First-principles data

According to HSE06, tetragonal Ca2Cu2ZnO2S2 [I4/mmm, #139] (+1.5% biaxial strain in the (100) plane) has a computed smallest direct gap of 2.359 eV.

According to HSE06, MgPd2Ga [Fm-3m] has a V/N of 15.0 Å3/atom.

According to PET-MAD-S 1.6 (machine-learned potential), V6Ga2C [I4/mmm] has an incompressibility of 178 GPa.

At the HSE06 level, tetragonal Rh2AgCu3 [P4/mmm, #123] shows a computed band gap of 0.00 eV.

At the MACE-MPA-0+D3(BJ) (machine-learned potential) level, rhombohedral LuAl2CNO [R-3m, #166] shows a V/N of 11.6 Å3/atom.

According to r2SCAN, orthorhombic PdCo3B2 [Fmm2, #42] has a V/N of 9.5 Å3/atom.

At the SevenNet-0 (machine-learned potential) level, orthorhombic Ba3SnO4 [Pmm2, #25] (remark: doubtful: it relaxed to a cell whose proportions differ from the given one's by over 8%) shows an incompressibility of 58 GPa.

According to HSE06, melilite-type Sr2MnGe2OS6 (spins alternating (100) planes) has a computed band gap of 3.46 eV. In the lab, Sr2MnGe2OS6 (tetragonal, P-421m) shows a band gap of 3.51 eV.